Relaxed structures from a DFT study of an N vacancy near the interface of pseudomorphic Al0.5Ga0.5N on GaN(0001)

They can include metastable forms and reference structures, such as a clean host or a free molecule. Learned potentials proposed many of the starting structures, and made any amorphous part.

A periodic cell (Al80Ga240N319, net moment 1 μB), relaxed in HSE06:
639
Lattice="12.7344 11.0283 0 -12.7344 11.0283 0 0 0 25.6158" pbc="T T T"
N -0.033 1.837 0.709
N 1.655 4.524 0.701
N -4.777 4.606 0.682
N -1.576 4.594 0.726
N 4.819 4.626 0.721
N 0.018 7.327 0.686
N 3.19 7.35 0.729
N -6.378 7.382 0.685
N -3.177 7.353 0.728
N 6.374 7.362 0.681
N -11.163 10.083 0.709
N -4.771 10.115 0.729
N -1.586 10.1 0.684
N 1.595 10.108 0.727
N 4.771 10.11 0.682
N 7.958 10.117 0.724
N 11.13 10.106 0.675
N -7.988 10.201 0.7
N -6.318 12.887 0.721
N -3.169 12.864 0.682
N 0.009 12.868 0.726
N 3.182 12.869 0.681
N 6.364 12.873 0.725
N 9.537 12.87 0.678
N -4.756 15.632 0.68
N -1.583 15.623 0.725
N 1.595 15.629 0.681
N 4.779 15.635 0.726
N -3.179 18.384 0.724
N -0.007 18.374 0.678
N 3.19 18.399 0.726
Ga -11.111 11.966 1.233
Ga -3.184 3.678 1.331
Ga 0.024 3.665 1.346
Ga -4.785 6.445 1.334
Ga -1.581 6.431 1.349
Ga 1.613 6.392 1.338
Ga -9.549 9.22 1.345
Ga -6.391 9.23 1.338
Ga 0.004 9.173 1.335
Ga 3.188 9.19 1.35
Ga 6.363 9.194 1.335
Ga 9.55 9.194 1.346
Ga -1.585 11.94 1.335
Ga 1.6 11.949 1.349
Ga 4.769 11.947 1.335
Ga 11.122 11.94 1.333
Ga 7.958 11.955 1.347
Ga -6.337 14.721 1.349
Ga -3.177 14.701 1.335
Ga 0.012 14.709 1.347
Ga 3.182 14.707 1.334
Ga 6.373 14.714 1.347
Ga -4.775 17.464 1.335
Ga -1.587 17.462 1.347
Ga 1.59 17.469 1.331
Ga 4.78 17.477 1.348
Ga -0.02 20.21 1.333
Ga 3.3 3.579 1.358
Ga 4.791 6.45 1.353
Ga -3.177 9.192 1.35
Ga -4.751 11.951 1.353
Ga -7.986 12.098 1.357
N -11.122 11.961 3.241
N -3.184 3.679 3.293
N 0.006 3.679 3.3
N 3.192 3.679 3.319
N -4.778 6.438 3.294
N -1.588 6.434 3.304
N 1.596 6.428 3.296
N 4.783 6.438 3.308
N -9.547 9.198 3.3
N -6.37 9.198 3.296
N -3.18 9.193 3.305
N 0.002 9.186 3.295
N 3.188 9.191 3.305
N 6.367 9.193 3.296
N 9.552 9.194 3.302
N -1.587 11.946 3.297
N 1.597 11.948 3.304
N 4.775 11.948 3.296
N 11.141 11.947 3.292
N -7.954 11.956 3.318
N -4.767 11.952 3.308
N 7.961 11.952 3.303
N -6.354 14.712 3.306
N -3.178 14.705 3.297
N 0.007 14.707 3.303
N 3.184 14.706 3.295
N 6.37 14.71 3.303
N -4.773 17.464 3.297
N -1.587 17.465 3.304
N 1.592 17.465 3.293
N 4.778 17.468 3.304
N -0.003 20.222 3.292
Ga 0.013 1.834 3.905
Ga -4.773 4.6 3.932
Ga -1.589 4.593 3.928
Ga 1.597 4.593 3.933
Ga 4.787 4.599 3.939
Ga 0.006 7.35 3.933
Ga -6.366 7.36 3.932
Ga -3.182 7.353 3.931
Ga 3.187 7.351 3.934
Ga 6.373 7.357 3.937
Ga -11.141 10.126 3.905
Ga -7.958 10.117 3.932
Ga -4.774 10.113 3.933
Ga -1.587 10.109 3.934
Ga 1.593 10.109 3.932
Ga 4.777 10.112 3.935
Ga 7.959 10.113 3.931
Ga 11.143 10.113 3.933
Ga -9.549 12.869 3.94
Ga -6.358 12.874 3.939
Ga -3.175 12.869 3.937
Ga 0.004 12.867 3.932
Ga 3.187 12.87 3.935
Ga 6.367 12.87 3.931
Ga 9.554 12.871 3.932
Ga -4.765 15.629 3.938
Ga -1.587 15.626 3.932
Ga 1.596 15.629 3.933
Ga 4.776 15.628 3.93
Ga -3.181 18.384 3.932
Ga 0.004 18.386 3.933
Ga 3.183 18.388 3.928
N 0.005 1.837 5.874
N -4.774 4.598 5.891
N -1.59 4.595 5.888
N 1.594 4.596 5.893
N 4.781 4.598 5.898
N -6.366 7.356 5.891
N -3.182 7.353 5.891
N 0.003 7.353 5.892
N 3.185 7.353 5.893
N 6.37 7.355 5.895
N -11.143 10.117 5.873
N -7.958 10.112 5.893
N -4.774 10.111 5.893
N -1.589 10.11 5.893
N 1.593 10.11 5.891
N 4.777 10.112 5.894
N 7.96 10.112 5.891
N 11.143 10.112 5.89
N -9.552 12.867 5.897
N -6.363 12.87 5.897
N -3.179 12.868 5.895
N 0.002 12.868 5.891
N 3.185 12.869 5.893
N 6.368 12.869 5.891
N 9.552 12.869 5.89
N -4.77 15.627 5.896
N -1.589 15.626 5.892
N 1.594 15.627 5.891
N 4.776 15.627 5.89
N -3.182 18.383 5.891
N 0.002 18.384 5.891
N 3.184 18.385 5.888
Ga -3.182 3.679 6.523
Ga 0.002 3.673 6.518
Ga 3.186 3.678 6.524
Ga -4.774 6.436 6.524
Ga -1.59 6.433 6.523
Ga 1.594 6.433 6.526
Ga 4.778 6.436 6.528
Ga -9.553 9.196 6.518
Ga -6.367 9.194 6.525
Ga -3.182 9.191 6.525
Ga 0.002 9.19 6.525
Ga 3.184 9.191 6.526
Ga 6.369 9.193 6.526
Ga 9.552 9.193 6.524
Ga -11.144 11.948 6.523
Ga -7.957 11.95 6.524
Ga -4.772 11.949 6.528
Ga -1.588 11.948 6.526
Ga 1.594 11.948 6.525
Ga 4.777 11.95 6.525
Ga 7.96 11.95 6.524
Ga 11.147 11.951 6.517
Ga -6.362 14.707 6.53
Ga -3.179 14.707 6.527
Ga 0.003 14.706 6.525
Ga 3.186 14.708 6.524
Ga 6.368 14.708 6.523
Ga -4.772 17.465 6.527
Ga -1.59 17.464 6.524
Ga 1.594 17.465 6.523
Ga 4.776 17.466 6.523
Ga 0.004 20.224 6.517
N -3.183 3.678 8.481
N 0 3.675 8.481
N 3.185 3.678 8.483
N -4.775 6.435 8.482
N -1.591 6.434 8.484
N 1.592 6.434 8.484
N 4.776 6.435 8.488
N -9.552 9.193 8.481
N -6.367 9.192 8.483
N -3.183 9.191 8.486
N 0.001 9.191 8.483
N 3.184 9.191 8.486
N 6.368 9.192 8.484
N 9.551 9.192 8.485
N -11.144 11.948 8.484
N -7.958 11.949 8.483
N -4.774 11.948 8.488
N -1.59 11.948 8.484
N 1.592 11.948 8.486
N 4.776 11.949 8.483
N 7.959 11.949 8.484
N 11.144 11.95 8.477
N -6.365 14.706 8.49
N -3.182 14.706 8.485
N 0.001 14.705 8.485
N 3.184 14.706 8.482
N 6.367 14.706 8.484
N -4.774 17.463 8.485
N -1.591 17.463 8.485
N 1.592 17.463 8.481
N 4.775 17.464 8.483
N 0.002 20.221 8.477
Ga -0.001 1.838 9.117
Ga -4.774 4.597 9.114
Ga -1.592 4.595 9.116
Ga 1.593 4.596 9.114
Ga 4.775 4.596 9.12
Ga -6.366 7.354 9.115
Ga -3.184 7.352 9.118
Ga 0.001 7.353 9.116
Ga 3.182 7.353 9.12
Ga 6.369 7.354 9.117
Ga -11.144 10.11 9.117
Ga -7.959 10.111 9.114
Ga -4.776 10.109 9.119
Ga -1.59 10.11 9.117
Ga 1.591 10.11 9.119
Ga 4.777 10.111 9.116
Ga 7.958 10.111 9.118
Ga 11.145 10.112 9.111
Ga -9.55 12.868 9.114
Ga -6.368 12.866 9.12
Ga -3.181 12.868 9.117
Ga 0 12.867 9.119
Ga 3.185 12.869 9.116
Ga 6.366 12.868 9.117
Ga 9.553 12.868 9.113
Ga -4.773 15.626 9.118
Ga -1.592 15.624 9.119
Ga 1.594 15.626 9.115
Ga 4.774 15.625 9.117
Ga -3.184 18.382 9.118
Ga 0.002 18.384 9.113
Ga 3.182 18.383 9.116
N -0.004 1.837 11.078
N -4.774 4.597 11.072
N -1.595 4.594 11.077
N 1.593 4.596 11.073
N 4.772 4.594 11.081
N -6.366 7.354 11.073
N -3.187 7.351 11.079
N 0.001 7.354 11.074
N 3.18 7.351 11.08
N 6.368 7.354 11.075
N -11.146 10.108 11.078
N -7.958 10.111 11.072
N -4.779 10.108 11.08
N -1.591 10.111 11.074
N 1.588 10.108 11.08
N 4.776 10.111 11.074
N 7.955 10.109 11.079
N 11.144 10.111 11.07
N -9.55 12.868 11.073
N -6.37 12.865 11.081
N -3.182 12.868 11.075
N -0.003 12.865 11.08
N 3.185 12.868 11.074
N 6.364 12.866 11.078
N 9.552 12.868 11.071
N -4.774 15.625 11.076
N -1.595 15.622 11.079
N 1.593 15.625 11.073
N 4.772 15.623 11.078
N -3.187 18.38 11.079
N 0.001 18.383 11.071
N 3.18 18.38 11.077
Ga -3.187 3.675 11.714
Ga 0 3.678 11.704
Ga 3.18 3.675 11.716
Ga -4.779 6.433 11.716
Ga -1.591 6.434 11.705
Ga 1.588 6.432 11.716
Ga 4.776 6.434 11.706
Ga -9.55 9.192 11.704
Ga -6.371 9.189 11.716
Ga -3.183 9.191 11.706
Ga -0.003 9.189 11.717
Ga 3.184 9.192 11.706
Ga 6.364 9.19 11.716
Ga 9.552 9.192 11.703
Ga -11.142 11.949 11.704
Ga -7.963 11.946 11.716
Ga -4.774 11.948 11.706
Ga -1.595 11.946 11.717
Ga 1.593 11.949 11.706
Ga 4.772 11.947 11.716
Ga 7.96 11.949 11.704
Ga 11.139 11.947 11.714
Ga -6.366 14.706 11.706
Ga -3.186 14.703 11.717
Ga 0.001 14.706 11.705
Ga 3.18 14.704 11.716
Ga 6.368 14.706 11.704
Ga -4.778 17.461 11.717
Ga -1.591 17.463 11.704
Ga 1.589 17.461 11.714
Ga 4.776 17.463 11.704
Ga -0.004 20.218 11.714
N -3.216 3.659 13.683
N 0.029 3.694 13.66
N 3.151 3.658 13.684
N -4.807 6.416 13.684
N 1.56 6.415 13.684
N -1.563 6.451 13.66
N 4.804 6.45 13.661
N -9.522 9.208 13.66
N -6.399 9.173 13.684
N -3.155 9.208 13.661
N -0.032 9.172 13.685
N 3.212 9.207 13.661
N 6.335 9.172 13.684
N 9.579 9.208 13.659
N -7.991 11.93 13.684
N -1.624 11.929 13.685
N 4.743 11.93 13.684
N 11.11 11.93 13.682
N -11.114 11.965 13.66
N -4.747 11.965 13.662
N 1.621 11.965 13.661
N 7.987 11.965 13.659
N -6.339 14.722 13.662
N -3.216 14.686 13.685
N 0.029 14.722 13.66
N 3.152 14.687 13.684
N 6.396 14.723 13.66
N -4.808 17.444 13.685
N 1.56 17.444 13.682
N -1.563 17.479 13.659
N 4.804 17.479 13.659
N -0.032 20.201 13.682
Ga 0 1.84 14.277
Al -4.779 4.595 14.265
Ga -1.592 4.597 14.278
Al 1.589 4.594 14.265
Ga 4.776 4.596 14.279
Al -6.37 7.352 14.265
Ga -3.183 7.353 14.279
Al -0.003 7.351 14.266
Ga 3.184 7.353 14.279
Al 6.364 7.351 14.266
Ga -11.142 10.11 14.277
Al -7.962 10.109 14.265
Ga -4.775 10.11 14.279
Al -1.595 10.108 14.266
Ga 1.592 10.11 14.279
Al 4.772 10.108 14.265
Ga 7.959 10.111 14.277
Al 11.139 10.108 14.262
Al -9.554 12.865 14.265
Ga -6.367 12.867 14.279
Al -3.187 12.865 14.266
Ga 0.001 12.867 14.279
Al 3.18 12.866 14.265
Ga 6.367 12.868 14.277
Al 9.547 12.866 14.263
Al -4.779 15.622 14.266
Ga -1.591 15.624 14.278
Al 1.589 15.623 14.264
Ga 4.776 15.625 14.278
Ga -3.183 18.382 14.277
Al -0.003 18.379 14.263
Ga 3.184 18.382 14.277
N 0.025 1.854 16.236
N -4.811 4.577 16.161
N -1.566 4.612 16.236
N 1.557 4.576 16.162
N 4.801 4.61 16.238
N -6.402 7.334 16.162
N -0.035 7.332 16.163
N 6.331 7.332 16.163
N -3.158 7.369 16.238
N 3.209 7.367 16.238
N -11.117 10.125 16.236
N -7.994 10.09 16.161
N -4.749 10.125 16.239
N -1.627 10.089 16.163
N 1.618 10.125 16.238
N 4.74 10.09 16.162
N 7.984 10.125 16.235
N 11.106 10.089 16.159
N -9.586 12.847 16.162
N -3.219 12.846 16.163
N 3.148 12.847 16.162
N 9.514 12.848 16.16
N -6.341 12.882 16.239
N 0.026 12.882 16.238
N 6.392 12.883 16.236
N -4.811 15.603 16.163
N -1.566 15.638 16.236
N 1.557 15.604 16.161
N 4.802 15.64 16.237
N -3.158 18.396 16.235
N -0.035 18.36 16.159
N 3.21 18.396 16.236
Ga -3.196 3.671 16.804
Al 0.002 3.68 16.799
Ga 3.171 3.67 16.805
Ga -4.787 6.428 16.806
Al -1.589 6.436 16.802
Ga 1.58 6.427 16.807
Al 4.777 6.435 16.802
Al -9.547 9.192 16.799
Ga -6.379 9.185 16.806
Al -3.181 9.193 16.803
Ga -0.012 9.184 16.807
Al 3.186 9.192 16.802
Ga 6.355 9.184 16.805
Al 9.552 9.192 16.798
Al -11.141 11.949 16.799
Ga -7.971 11.941 16.805
Al -4.773 11.949 16.803
Ga -1.603 11.941 16.806
Al 1.594 11.949 16.802
Ga 4.763 11.941 16.805
Al 7.96 11.95 16.799
Ga 11.128 11.941 16.8
Al -6.365 14.706 16.803
Ga -3.195 14.698 16.805
Al 0.003 14.706 16.8
Ga 3.172 14.699 16.805
Al 6.37 14.707 16.8
Ga -4.788 17.455 16.805
Al -1.59 17.463 16.799
Ga 1.58 17.455 16.803
Al 4.778 17.464 16.801
Ga -0.014 20.211 16.8
N 0.031 3.697 18.694
N 4.805 6.449 18.698
N -1.561 6.453 18.697
N -9.518 9.208 18.693
N -3.153 9.21 18.698
N 3.214 9.207 18.697
N 9.579 9.208 18.692
N -11.114 11.965 18.695
N -4.746 11.966 18.699
N 1.623 11.965 18.696
N 7.987 11.966 18.693
N -6.338 14.722 18.699
N 0.032 14.723 18.695
N 6.398 14.724 18.695
N -1.562 17.478 18.693
N 4.807 17.481 18.696
N -3.219 3.659 18.764
N 3.148 3.655 18.766
N -4.811 6.416 18.766
N 1.557 6.412 18.767
N -6.403 9.173 18.767
N -0.034 9.169 18.767
N 6.331 9.17 18.764
N -7.995 11.928 18.766
N -1.626 11.927 18.766
N 4.74 11.928 18.764
N 11.103 11.927 18.759
N -3.218 14.684 18.765
N 3.15 14.685 18.765
N -4.811 17.441 18.764
N 1.558 17.442 18.763
N -0.038 20.197 18.759
Ga -0.002 1.844 19.324
Al -4.785 4.593 19.334
Ga -1.588 4.6 19.334
Al 1.583 4.589 19.335
Ga 4.779 4.597 19.337
Al -0.008 7.346 19.337
Al 6.358 7.347 19.333
Al -6.376 7.35 19.336
Ga -3.178 7.356 19.336
Ga 3.188 7.355 19.337
Ga -11.14 10.107 19.324
Al -7.969 10.106 19.335
Ga -4.771 10.113 19.337
Al -1.6 10.104 19.335
Ga 1.597 10.112 19.336
Al 4.766 10.104 19.333
Ga 7.962 10.113 19.332
Al 11.13 10.104 19.327
Al -9.562 12.861 19.33
Ga -6.364 12.869 19.337
Al -3.192 12.861 19.334
Ga 0.006 12.87 19.335
Al 3.175 12.862 19.334
Ga 6.371 12.871 19.333
Al 9.538 12.863 19.33
Al -4.784 15.618 19.333
Ga -1.587 15.626 19.333
Al 1.583 15.619 19.333
Ga 4.781 15.628 19.334
Ga -3.179 18.383 19.332
Al -0.01 18.374 19.329
Ga 3.189 18.384 19.333
N -4.814 4.578 21.227
N 1.557 4.568 21.232
N -6.406 7.337 21.23
N -0.034 7.327 21.23
N 6.328 7.329 21.226
N -8 10.094 21.231
N -1.628 10.086 21.229
N 4.736 10.087 21.226
N 11.1 10.086 21.219
N -9.596 12.84 21.227
N -3.222 12.843 21.227
N 3.145 12.846 21.226
N 9.507 12.847 21.222
N -4.814 15.6 21.225
N 1.554 15.603 21.226
N -0.04 18.355 21.221
N 0.015 1.857 21.282
N -1.565 4.612 21.296
N 4.798 4.606 21.303
N -3.156 7.369 21.298
N 3.209 7.366 21.299
N -11.12 10.115 21.282
N -4.75 10.125 21.299
N 1.619 10.124 21.297
N 7.983 10.126 21.293
N -6.346 12.88 21.303
N 0.028 12.882 21.296
N 6.392 12.885 21.294
N -1.564 15.638 21.294
N 4.803 15.643 21.296
N -3.158 18.395 21.293
N 3.211 18.398 21.295
Al -11.161 11.938 21.83
Ga -3.198 3.671 21.864
Al 0.001 3.677 21.865
Ga 3.169 3.66 21.868
Ga -4.79 6.43 21.867
Al -1.589 6.435 21.868
Ga 1.581 6.42 21.872
Al 4.777 6.433 21.867
Al -9.551 9.193 21.864
Ga -6.384 9.189 21.872
Al -3.181 9.193 21.868
Ga -0.011 9.18 21.867
Al 3.186 9.19 21.867
Ga 6.352 9.182 21.863
Al 9.549 9.191 21.861
Ga -7.98 11.944 21.868
Al -4.773 11.948 21.867
Ga -1.604 11.939 21.865
Al 1.595 11.949 21.866
Ga 4.761 11.94 21.864
Al 7.957 11.95 21.863
Ga 11.12 11.939 21.856
Al -6.363 14.706 21.867
Ga -3.196 14.696 21.864
Al 0.004 14.706 21.865
Ga 3.171 14.699 21.864
Al 6.369 14.709 21.866
Ga -4.789 17.454 21.863
Al -1.591 17.461 21.863
Ga 1.578 17.455 21.863
Al 4.778 17.466 21.867
Ga -0.02 20.207 21.856
N -11.156 11.941 23.717
N -3.221 3.659 23.823
N 0.036 3.693 23.76
N -4.815 6.422 23.826
N 1.563 6.393 23.834
N 4.808 6.447 23.76
N -1.557 6.452 23.763
N -9.519 9.216 23.76
N -6.415 9.187 23.834
N -3.152 9.211 23.763
N -0.032 9.161 23.827
N 3.217 9.205 23.762
N 6.328 9.169 23.821
N 9.576 9.208 23.756
N -8.021 11.946 23.85
N -1.625 11.923 23.824
N 4.738 11.927 23.822
N 11.09 11.923 23.812
N -4.745 11.969 23.761
N 1.626 11.965 23.761
N 7.985 11.968 23.758
N -6.329 14.726 23.758
N -3.216 14.682 23.822
N 0.036 14.724 23.76
N 3.15 14.686 23.823
N 6.4 14.728 23.761
N -4.811 17.441 23.821
N 1.556 17.444 23.822
N -1.562 17.477 23.757
N 4.809 17.487 23.762
N -0.05 20.19 23.812
N 3.151 3.623 23.85
Ga -0.022 1.837 24.38
Al -4.782 4.599 24.399
Ga -1.586 4.597 24.391
Al 1.594 4.57 24.419
Ga 4.789 4.594 24.396
Al 0.002 7.339 24.403
Ga 3.19 7.349 24.394
Al 6.362 7.349 24.398
Al -6.377 7.362 24.402
Ga -3.178 7.356 24.392
Ga -11.156 10.093 24.38
Al -7.979 10.125 24.419
Ga -4.773 10.116 24.394
Al -1.594 10.102 24.401
Ga 1.597 10.109 24.391
Al 4.769 10.106 24.399
Ga 7.958 10.113 24.388
Al 11.128 10.104 24.392
Al -9.624 12.823 24.357
Ga -6.36 12.878 24.396
Al -3.186 12.862 24.4
Ga 0.006 12.868 24.39
Al 3.178 12.865 24.398
Ga 6.367 12.872 24.389
Al 9.536 12.865 24.396
Al -4.774 15.622 24.399
Ga -1.586 15.624 24.389
Al 1.589 15.623 24.398
Ga 4.779 15.631 24.39
Ga -3.181 18.382 24.388
Al -0.011 18.373 24.396
Ga 3.187 18.388 24.39
